First-principles data

formula, space group, theory, remark, formation energy referenced to the I-4m2 phases of Sn3CGe2 and Pb3CGe2 [meV per atom]
SnPb2CGe2, C2, PBEsol+D3, doubtful: it includes the strain energy of another functional's geometry, -1.986